{"compound": "bare Cu(100)", "system": "surface Cu atom (bonded to 8 Cu, and to O of the adsorbate; 0.1 Å above the adsorbate-free surface's top heavy atom; one of 2 alike) beside intact adsorbed iPrOH, coverage 0.99 per nm²", "method": "RPBE ΔSCF on r2SCAN+rVV10 geometries", "Cu 2p3/2 core-level binding energy relative to EF (calibrated against one experimental peak) [eV]": 932.40, "ΔBE(Cu 2p3/2) vs. the substrate peak [eV]": -0.41}